Calculated properties

Cs2TeBr2F4 (I4/mmm) | r2SCAN+rVV10 | in-plane (ab) hole effective mass: 12 m0 | hole effective mass along the c axis: 0.41 m0
Sr7Ir4O19 (P-1) | r²SCAN | effective hole mass along a direction tilted 15° from the normal to the a–b plane: 14 m0 | hole effective mass along a direction 3° from [110]: 26 m0
Cs2RbYBr6 (P2_1/c) | r2SCAN+rVV10 | hole effective mass along the b axis: 9.2 m0 | effective hole mass along a direction 4° from the a axis: 17 m0
C6H8ClN3O2 (P2_1/c) | r2SCAN+rVV10 | hole effective mass along the c axis: 3.3 m0 | hole effective mass along the b axis: 5.9 m0 | m_h* normal to the bc plane: 38 m0